{"compound": "shandite (Ni3Pb2S2)", "system": "geometry optimized at the r²SCAN level", "method": "HSE06 + Boltzmann transport with a constant mean free path", "remark": "not checked against measurements", "[ρ(B) − ρ(0)]/ρ(0) (orbital, B ⊥ J, mean of three axes, Bλ = 100 T nm) [%]": 2.2, "[ρ(B) − ρ(0)]/ρ(0) (orbital, B ⊥ J, mean of three axes, Bλ = 1000 T nm) [%]": 73, "longitudinal Lorentz-force magnetoresistance Δρ/ρ_0 (three-axis mean, B × mean free path = 100 T nm) [%]": 1.0, "longitudinal Lorentz-force magnetoresistance Δρ/ρ_0 (three-axis mean, B × mean free path = 1000 T nm) [%]": 22}
{"compound": "Zr3Cu4Ge2", "space_group": "#189", "system": "geometry optimized at the r²SCAN level", "method": "LAK + Boltzmann transport with a constant mean free path", "remark": "not checked against measurements", "[ρ(B) − ρ(0)]/ρ(0) (orbital, B ⊥ J, mean of three axes, Bλ = 100 T nm) [%]": 2.3, "[ρ(B) − ρ(0)]/ρ(0) (orbital, B ⊥ J, mean of three axes, Bλ = 1000 T nm) [%]": 73, "longitudinal Lorentz-force magnetoresistance Δρ/ρ_0 (three-axis mean, B × mean free path = 100 T nm) [%]": 0.81, "longitudinal Lorentz-force magnetoresistance Δρ/ρ_0 (three-axis mean, B × mean free path = 1000 T nm) [%]": 11}
{"compound": "PbNbS2", "space_group": "#194", "system": "geometry optimized at the r²SCAN level", "method": "HSE06 + Boltzmann transport with a constant mean free path", "remark": "not checked against measurements", "[ρ(B) − ρ(0)]/ρ(0) (orbital, B ⊥ J, mean of three axes, Bλ = 100 T nm) [%]": 1.1, "[ρ(B) − ρ(0)]/ρ(0) (orbital, B ⊥ J, mean of three axes, Bλ = 1000 T nm) [%]": 19, "longitudinal Lorentz-force magnetoresistance Δρ/ρ_0 (three-axis mean, B × mean free path = 100 T nm) [%]": 0.52, "longitudinal Lorentz-force magnetoresistance Δρ/ρ_0 (three-axis mean, B × mean free path = 1000 T nm) [%]": 5.4}
{"compound": "half-Heusler LiInSn", "space_group": "#216", "system": "geometry optimized at the r²SCAN level", "method": "r²SCAN + spin-orbit coupling + Boltzmann transport with a constant mean free path", "remark": "not checked against measurements; its Fermi surface is small, so slight doping could change this greatly", "[ρ(B) − ρ(0)]/ρ(0) (orbital, B ⊥ J, mean of three axes, Bλ = 100 T nm) [%]": 5.6, "[ρ(B) − ρ(0)]/ρ(0) (orbital, B ⊥ J, mean of three axes, Bλ = 1000 T nm) [%]": 260, "longitudinal Lorentz-force magnetoresistance Δρ/ρ_0 (three-axis mean, B × mean free path = 100 T nm) [%]": 4.5, "longitudinal Lorentz-force magnetoresistance Δρ/ρ_0 (three-axis mean, B × mean free path = 1000 T nm) [%]": 96}
{"compound": "ScNi4Sn", "space_group": "#216", "system": "geometry optimized at the r²SCAN level", "method": "HSE06 + Boltzmann transport with a constant mean free path", "remark": "not checked against measurements", "[ρ(B) − ρ(0)]/ρ(0) (orbital, B ⊥ J, mean of three axes, Bλ = 100 T nm) [%]": 1.6, "[ρ(B) − ρ(0)]/ρ(0) (orbital, B ⊥ J, mean of three axes, Bλ = 1000 T nm) [%]": 42, "longitudinal Lorentz-force magnetoresistance Δρ/ρ_0 (three-axis mean, B × mean free path = 100 T nm) [%]": 0.85, "longitudinal Lorentz-force magnetoresistance Δρ/ρ_0 (three-axis mean, B × mean free path = 1000 T nm) [%]": 17}
{"compound": "ordered Zr0.5Ti0.5Te2", "space_group": "#10", "system": "r²SCAN geometry, b < c < a setting", "method": "PBEsol + Boltzmann transport with a constant mean free path", "remark": "not checked against measurements; without dispersion, so weakly bound layers or chains may lie too far apart", "[ρ(B) − ρ(0)]/ρ(0) (orbital, B ⊥ J, mean of three axes, Bλ = 100 T nm) [%]": 5.0, "[ρ(B) − ρ(0)]/ρ(0) (orbital, B ⊥ J, mean of three axes, Bλ = 1000 T nm) [%]": 110, "longitudinal Lorentz-force magnetoresistance Δρ/ρ_0 (three-axis mean, B × mean free path = 100 T nm) [%]": 1.6, "longitudinal Lorentz-force magnetoresistance Δρ/ρ_0 (three-axis mean, B × mean free path = 1000 T nm) [%]": 20}
{"compound": "FeB-type HfSi", "system": "r²SCAN geometry, b < c < a setting", "method": "r²SCAN + spin-orbit coupling + Boltzmann transport with a constant mean free path", "remark": "not checked against measurements", "[ρ(B) − ρ(0)]/ρ(0) (orbital, B ⊥ J, mean of three axes, Bλ = 100 T nm) [%]": 4.1, "[ρ(B) − ρ(0)]/ρ(0) (orbital, B ⊥ J, mean of three axes, Bλ = 1000 T nm) [%]": 140, "longitudinal Lorentz-force magnetoresistance Δρ/ρ_0 (three-axis mean, B × mean free path = 100 T nm) [%]": 1.3, "longitudinal Lorentz-force magnetoresistance Δρ/ρ_0 (three-axis mean, B × mean free path = 1000 T nm) [%]": 29}
{"compound": "YMgAl", "space_group": "#189", "system": "geometry optimized at the r²SCAN level", "method": "r²SCAN + Boltzmann transport with a constant mean free path", "remark": "not checked against measurements", "[ρ(B) − ρ(0)]/ρ(0) (orbital, B ⊥ J, mean of three axes, Bλ = 100 T nm) [%]": 2.2, "[ρ(B) − ρ(0)]/ρ(0) (orbital, B ⊥ J, mean of three axes, Bλ = 1000 T nm) [%]": 100, "longitudinal Lorentz-force magnetoresistance Δρ/ρ_0 (three-axis mean, B × mean free path = 100 T nm) [%]": 0.53, "longitudinal Lorentz-force magnetoresistance Δρ/ρ_0 (three-axis mean, B × mean free path = 1000 T nm) [%]": 11}